DFT results

| formula | space group | method | bulk elastic modulus [GPa] |
|---|---|---|---|
| UW4C4 | I4/m | r²SCAN | 227 |
| Ta4ZnGaC | F-43m, No. 216 | r²SCAN | 227 |
| Na7Sr8Mg9 | P-3m1, No. 164 | r²SCAN | 17 |
| Rb2Tl2HgMn5Te8 | Pba2, No. 32 | r²SCAN+rVV10 | 23 |
| ZrH3 | Pm-3n, No. 223 | r²SCAN | 147 |
| Ta4W3 | P6/mmm, No. 191 | r²SCAN | 240 |
| WRe3Co | Amm2, No. 38 | r²SCAN | 325 |
| Tb2Ni2O7 | Fd-3m, No. 227 | r²SCAN+U | 209 |
| CaSn(OH)2S2 | P-3m1, No. 164 | r²SCAN+rVV10 | 32 |
| MgB12C2 | Imma | r²SCAN | 234 |
| NiPt(CN)6 | Fm-3m, No. 225 | r²SCAN | 63 |
| ErCo2Zn2C | P4/mmm | r²SCAN | 155 |
| rock-salt ScS | Fm-3m | r²SCAN | 107 |
| CaZnSn3O8 | P63mc, No. 186 | r²SCAN | 71 |
| Sc2SiSe | Cmcm, No. 63 | r²SCAN | 93 |
| Ra4Ba4PtHf7O24 | P-3m1 | r²SCAN | 147 |
| La2Ni2I | C2, No. 5 | r²SCAN | 51 |
| Sr2AlRhO6 | Fm-3m, No. 225 | GGA-PBEsol | 179 |
| MoRuP | Pnma, No. 62 | r²SCAN | 277 |
| CrB4O6N | F-43m | r²SCAN+U | 273 |
| ordered ScGa0.5Al0.5 | Fm-3m, No. 225 | r²SCAN+rVV10 | 83 |
| Au3Sn2Si3P6 | I-43m, No. 217 | r²SCAN+rVV10 | 97 |
| BaScSb | P4/nmm | r²SCAN+rVV10 | 37 |
| Sc18O4N13H | P4/mmm, No. 123 | r²SCAN | 198 |
| Ba3La2Ge2Se4 | R-3m | r²SCAN+rVV10 | 51 |
| KInSe | Pmn21, No. 31 | r²SCAN+rVV10 | 21 |
| MgGe2F6 | Pmn21, No. 31 | r²SCAN+rVV10 | 30 |
| B6Sb | R-3m | r²SCAN+rVV10 | 170 |
| MoO3 | C2, No. 5 | r²SCAN+U | 31 |
| Li13Ni6Ge5O21F3 | Cm, No. 8 | r²SCAN | 130 |
| HgZnSiSe4 | I-4, No. 82 | r²SCAN+rVV10 | 40 |
| NaCaCu2H6 | P4/mmm, No. 123 | r²SCAN | 78 |